## an extra Cl atom in amorphous Ta50C25N25, in one cell, at the highest saddle of the easiest endless path, with nearby atoms Ta 2.44, Ta 2.48, C 2.49, Ta 2.51, Ta 2.62, N 2.70, C 2.76, N 2.77, C 2.79, Ta 2.83, Ta 3.00 Å away, without zero-point energy
r2SCAN results
remark: not checked against measurements; a site's energy may be too low, if the glass itself settled; a most stable site has a host atom moved to another place, and a lower one may have been missed; for H in metallic glasses such barriers are mostly above the measured ones; a learned potential made the glass
activation barrier for diffusion: 5.46 eV

## an extra C atom in amorphous TaC, mean over cells, without zero-point energy
RPBE on rescaled r2SCAN geometries results
remark: not checked against measurements; the glass itself settled at a site, which makes this unsure; a cell of the glass isn't fully settled; the settled glass's own saddles weren't calculated, which makes the barrier unsure; a most stable site has a host atom moved to another place, and a lower one may have been missed; the chain of hops may not join up in DFT; exchange with the host's own atoms wasn't searched, and may be easier; for H in metallic glasses such barriers are mostly above the measured ones; a learned potential made the glass
activation barrier for diffusion: 2.96 eV

## additional F atom in a-Mo2C, in one cell, at the highest saddle of the easiest endless path, with nearby atoms Mo 2.04, Mo 2.06, Mo 2.24, Mo 2.36, Mo 2.49 Å away, without zero-point energy
RPBE on rescaled r2SCAN geometries results
remark: not checked against measurements; a site's energy may be too low, if the glass itself settled; a most stable site has a host atom moved to another place, and a lower one may have been missed; an unconverged hop may be higher; for H in metallic glasses such barriers are mostly above the measured ones; a learned potential made the glass
activation barrier for diffusion: 1.96 eV

## additional F atom in a-W2C, averaged over supercells, no ZPE correction
PBEsol on rescaled r2SCAN geometries results
remark: not checked against measurements; the glass itself settled at a site, which makes this unsure; a most stable site has a host atom moved to another place, and a lower one may have been missed; the search's rougher settings may have chosen the wrong site or path; the chain of hops may not join up in DFT; an unconverged hop may be higher; for H in metallic glasses such barriers are mostly above the measured ones; a learned potential made the glass
activation barrier for diffusion: 2.76 eV

## additional Ar atom in a-TiSi, in one cell, at the highest saddle of the easiest endless path, with nearby atoms Ti 2.31, Ti 2.33, Ti 2.38, Ti 2.52, Ti 2.92 Å away, without zero-point energy
RPBE on rescaled r2SCAN geometries results
remark: not checked against measurements; a most stable site has a host atom moved to another place, and a lower one may have been missed; for H in metallic glasses such barriers are mostly above the measured ones; a learned potential made the glass
activation barrier for diffusion: 3.21 eV

## additional B atom in a-W2N, one model cell, bottleneck saddle of the easiest infinite path, saddle neighbours W 1.99/2.09/2.16/2.21 Å, ZPE not included
PBEsol on rescaled r2SCAN geometries results
remark: not checked against measurements; the glass itself settled at a site, which makes this unsure; a most stable site has a host atom moved to another place, and a lower one may have been missed; for H in metallic glasses such barriers are mostly above the measured ones; a learned potential made the glass
activation barrier for diffusion: 3.36 eV

## additional Cl atom in a-Ta50Si20N30, averaged over supercells, no ZPE correction
PBEsol on rescaled r2SCAN geometries results
remark: not checked against measurements; a site's energy may be too low, if the glass itself settled; a most stable site has a host atom moved to another place, and a lower one may have been missed; a lower path may have been missed; the glass itself settled at a site, which makes this unsure; the chain of hops may not join up in DFT; for H in metallic glasses such barriers are mostly above the measured ones; a learned potential made the glass
activation barrier for diffusion: 3.96 eV

## additional C atom in a-MoN, in one cell, at the highest saddle of the easiest endless path, with nearby atoms N 1.95, N 1.97, Mo 2.01, Mo 2.10, Mo 2.15 Å away, without zero-point energy
r2SCAN results
remark: not checked against measurements; a most stable site has a host atom moved to another place, and a lower one may have been missed; for H in metallic glasses such barriers are mostly above the measured ones; a learned potential made the glass
activation barrier for diffusion: 3.42 eV

## additional O atom in a-TiB2, averaged over supercells, no ZPE correction
RPBE on rescaled r2SCAN geometries results
remark: not checked against measurements; the glass itself settled at a site, which makes this unsure; the glass itself settled at a saddle, which makes this unsure; a most stable site has a host atom moved to another place, and a lower one may have been missed; an unconverged hop may be higher; a lower path may have been missed; for H in metallic glasses such barriers are mostly above the measured ones; a learned potential made the glass
activation barrier for diffusion: 3.35 eV

## additional He atom in a-Ta2N, highest transition state along the easiest infinite diffusion path in a single cell, Ta neighbor distances 1.82/2.05/2.19 Å, no ZPVE
PBEsol on rescaled r2SCAN geometries results
remark: not checked against measurements; a most stable site has a host atom moved to another place, and a lower one may have been missed; one hop may have a higher saddle; for H in metallic glasses such barriers are mostly above the measured ones; a learned potential made the glass
activation barrier for diffusion: 2.58 eV

## additional He atom in a-Ta36Si14N50, averaged over supercells, no ZPE correction
RPBE on rescaled r2SCAN geometries results
remark: not checked against measurements; a cell of the glass isn't fully settled; the settled glass's own saddles weren't calculated, which makes the barrier unsure; the glass itself settled at a site, which makes this unsure; a most stable site has a host atom moved to another place, and a lower one may have been missed; for H in metallic glasses such barriers are mostly above the measured ones; a learned potential made the glass
activation barrier for diffusion: 2.55 eV

## additional Cl atom in a-Ti42C17N41, averaged over supercells, no ZPE correction
PBEsol on rescaled r2SCAN geometries results
remark: not checked against measurements; the glass itself settled at a saddle, which makes this unsure; a site's energy may be too low, if the glass itself settled; a most stable site has a host atom moved to another place, and a lower one may have been missed; an unconverged hop may be higher; leaves out a cell with no converged saddle; for H in metallic glasses such barriers are mostly above the measured ones; a learned potential made the glass
activation barrier for diffusion: 4.08 eV

## an extra Ar atom in amorphous TiN, in one cell, at the highest saddle of the easiest endless path, with nearby atoms N 2.36, N 2.37, Ti 2.37, Ti 2.39, Ti 2.48, N 2.55, N 2.60, Ti 2.72 Å away, without zero-point energy
PBEsol on rescaled r2SCAN geometries results
remark: not checked against measurements; the glass itself settled at a site, which makes this unsure; a most stable site has a host atom moved to another place, and a lower one may have been missed; for H in metallic glasses such barriers are mostly above the measured ones; a learned potential made the glass
activation barrier for diffusion: 5.07 eV

## additional Cl atom in a-Mo2C, in one cell, at the highest saddle of the easiest endless path, with nearby atoms Mo 2.25, Mo 2.30, Mo 2.32, Mo 2.38, C 2.56, Mo 2.72, Mo 2.86 Å away, without zero-point energy
PBEsol on rescaled r2SCAN geometries results
remark: not checked against measurements; the glass itself settled at a site, which makes this unsure; a most stable site has a host atom moved to another place, and a lower one may have been missed; for H in metallic glasses such barriers are mostly above the measured ones; a learned potential made the glass
activation barrier for diffusion: 2.69 eV

## additional O atom in a-Ru50Zr50, one model cell, saddle point controlling the easiest unbounded migration path, neighbouring Zr (2.04, 2.04 Å) and Ru (2.06 Å), no ZPE
RPBE on rescaled r2SCAN geometries results
remark: not checked against measurements; a most stable site has a host atom moved to another place, and a lower one may have been missed; for H in metallic glasses such barriers are mostly above the measured ones; a learned potential made the glass
activation barrier for diffusion: 2.31 eV

## additional N atom in a-W64B20N16, highest transition state along the easiest infinite diffusion path in a single cell, W neighbor distances 1.98/2.00/2.12 Å, no ZPVE
RPBE on rescaled r2SCAN geometries results
remark: not checked against measurements; a cell of the glass isn't fully settled; the settled glass's own saddles weren't calculated, which makes the barrier unsure; a most stable site has a host atom moved to another place, and a lower one may have been missed; exchange with the host's own atoms wasn't searched, and may be easier; for H in metallic glasses such barriers are mostly above the measured ones; a learned potential made the glass
activation barrier for diffusion: 2.11 eV